DFT results

La2Ni2Ag (Cmmm), (010) surface, no spin
functional: r2SCAN+rVV10
specific surface energy: 1.03 J/m²

ZnBeSi$_{2}$N$_{4}$ (I-4), start: r²SCAN
functional: G0W0@r2SCAN
min. E$_{g}$^dir (G0W0, r2SCAN start): 5.66 eV
energy of the minimum direct gap above E$_{g}$ in r²SCAN-based G₀W₀: 0.19 eV

Mg-Cu-Al compound MgCuAl$_{3}$ (Pmma)
functional: r2SCAN+rVV10
magnetic moment per atom: 0.00 μ_B/atom

palladium selenide (Pd$_{2}$Se$_{3}$) (Pmmn)
functional: vdW-DF3-opt2
sliding barrier ΔE$_{slide}$: 3.46 meV Å⁻²
interlayer sliding barrier (at the harder gap if there are two): 3.46 meV Å⁻²

zirconium tantalum carbide (Zr$_{2}$Ta$_{2}$C$_{3}$) (R-3m)
functional: DFT (r2SCAN)
heat of formation: -0.87 eV atom⁻¹

scandium selenide (Sc$_{5}$Se$_{3}$) (Pnma), (110) surface
functional: DFT (r2SCAN)
work function: 3.04 eV

Zr$_{6}$CO (R32)
functional: DFT (r2SCAN)
G: 60 GPa
Young's modulus (Y): 155 GPa

mercury bismuth antimonide (HgBiSb) (P3m1)
functional: DFT (r2SCAN)
mean atomic volume: 31.9 Å³/atom